crystal	case	theory	remark	result
adsorbate-free Ru (0001) facet	surface Ru atom (bonded to 9 Ru, and to S of the adsorbate; level with the adsorbate-free surface's top heavy atom; one of 2 alike) beside intact adsorbed HexSH, coverage 0.99 per nm²	PBEsol ΔSCF on r2SCAN+rVV10 geometries	its lab check passed, but had no case like this; at best metastable, as a reacted form is lower	core-level Ru 3d5/2 binding energy (from the Fermi level, calibrated to one measured line) 279.77 eV; core-level Ru 3d5/2 binding-energy shift (relative to the substrate's own line) -0.22 eV
bare RuAl(110)	surface Ru atom (bonded to 6 Al and 4 Ru, and to 2 C of the adsorbate; 0.2 Å above the adsorbate-free surface's top heavy atom; one of 2 alike) beside reacted Cr(CO)6 (split into C5CrO5 (on Al and Ru) and CO (on Al and Ru)), coverage 1.00 per nm²	RPBE ΔSCF on r2SCAN+rVV10 geometries	its lab check passed, but had no case like this; its calibration, in a metal, may not carry over; other products may be lower	core-level Ru 3d5/2 binding energy (from the Fermi level, calibrated to one measured line) 279.19 eV